DFT results

4H-SiC(0001), with one OH on each top Si atom, ordered monolayer of the aminosilane C6H17NSi (O-H* + R-SiMe2(NMe2) → O-SiMe2R* + HNMe2, R = ethyl) by rev-vdW-DF2 (remark: this kind of calculation missed its lab check; on the hexagonally stacked one of this polytype's two terraces) → surface coverage that minimizes the energy per molecule (out of 2.04, 2.44 and 3.05) 2.04 molecules/nm²
bare (11̄02) surface of α-Al₂O₃, ordered monolayer of the alcohol C10H5F17O (R-OH → RO* + H*, R = 1H,1H,2H,2H-perfluorodecyl, H* on a surface anion) by r2SCAN+rVV10 on rev-vdW-DF2 geometries (remark: this kind of calculation missed its lab check) → surface coverage that minimizes the energy per molecule (out of 2.05, 2.74 and 3.08) 2.05 molecules/nm²
clean AlN(101̄0) surface, ordered monolayer of the thiol C7H8S (R-SH → RS* + H*, R = benzyl, H* on a surface anion) by optB88-vdW on rev-vdW-DF2 geometries (remark: this kind of calculation missed its lab check) → surface coverage that minimizes the energy per molecule (out of 2.59, 3.24 and 4.32) 2.59 molecules/nm²
bare Rh(111), ordered monolayer of the phosphonic acid C4H11O3P (R-PO(OH)2 → RPO3* + H2, R = butyl) by r2SCAN+rVV10 on rev-vdW-DF2 geometries (remark: this kind of calculation missed its lab check) → surface coverage that minimizes the energy per molecule (out of 3.22, 4.02 and 4.6) 3.22 molecules/nm²
pristine (111) facet of Al, ordered monolayer of the sulfonic acid C8H18O3S (R-SO3H → RSO3* + ½ H2, R = octyl) by rev-vdW-DF2 (remark: this kind of calculation missed its lab check) → surface coverage that minimizes the energy per molecule (out of 3.63, 4.15 and 4.84) 4.15 molecules/nm²
bare Pt(111), ordered monolayer of the amine C8H19N (R-NH2 → RNH2*, R = octyl) by optB88-vdW on rev-vdW-DF2 geometries (remark: this kind of calculation missed its lab check) → surface coverage that minimizes the energy per molecule (out of 3.75, 4.28 and 5) 3.75 molecules/nm²
pristine (110) facet of W, ordered monolayer of the phosphonic acid C7H9O3P (R-PO(OH)2 → RPO3H* + ½ H2, R = benzyl) by r2SCAN+rVV10 on rev-vdW-DF2 geometries (remark: this kind of calculation missed its lab check) → surface coverage that minimizes the energy per molecule (out of 3.54, 4.04 and 4.72) 4.04 molecules/nm²
pristine (111) facet of Ir, ordered monolayer of the phosphonic acid C2H7O3P (R-PO(OH)2 → RPO3H* + ½ H2, R = ethyl) by r2SCAN+rVV10 on rev-vdW-DF2 geometries (remark: this kind of calculation missed its lab check) → surface coverage that minimizes the energy per molecule (out of 3.93, 4.49 and 5.24) 3.93 molecules/nm²
bare rutile TiO₂(110), ordered monolayer of the carboxylic acid C5H10O2 (R-COOH → RCOO* + H*, R = butyl, H* on a surface anion) by BEEF-vdW on rev-vdW-DF2 geometries (remark: this kind of calculation missed its lab check; sensitive to the slab's thickness; at one density or more, not every molecule is bonded to the surface; at one density or more, protons moved, so the layer isn't quite the equation's product) → surface coverage that minimizes the energy per molecule (out of 2.61, 3.49 and 5.23) 2.61 molecules/nm²
bare rutile SnO₂(110), ordered monolayer of the phosphonic acid C12H24F3O3P (R-PO(OH)2 → RPO3H* + H*, R = 12,12,12-trifluorododecyl, H* on a surface anion) by r2SCAN+rVV10 on rev-vdW-DF2 geometries (remark: this kind of calculation missed its lab check; sensitive to the slab's thickness; at one density or more, not every molecule is bonded to the surface; at one density or more, a proton has passed between the heads, so the equation gives their average form; at one density or more, protons moved, so the layer isn't quite the equation's product) → surface coverage that minimizes the energy per molecule (out of 2.33, 3.11 and 4.66) 2.33 molecules/nm²
bare RuO2(110), ordered monolayer of the carboxylic acid C7H6O2 (R-COOH → RCOO* + H*, R = phenyl, H* on a surface anion) by optB88-vdW on rev-vdW-DF2 geometries (remark: this kind of calculation missed its lab check; r2SCAN+rVV10's magnetism here may be an artefact; at one density or more, not every molecule is bonded to the surface; at one density or more, protons moved, so the layer isn't quite the equation's product; at one density or more, without spin, though the layer may be magnetic) → surface coverage that minimizes the energy per molecule (out of 2.55, 3.4 and 5.1) 2.55 molecules/nm²
pristine (111) facet of Pd, ordered monolayer of the phosphonic acid C18H39O3P (R-PO(OH)2 → RPO3H* + ½ H2, R = octadecyl) by r2SCAN+rVV10 on rev-vdW-DF2 geometries (remark: this kind of calculation missed its lab check; r2SCAN+rVV10's magnetism here may be an artefact; at one density or more, without spin, though the layer may be magnetic) → surface coverage that minimizes the energy per molecule (out of 3.81, 4.36 and 5.09) 3.81 molecules/nm²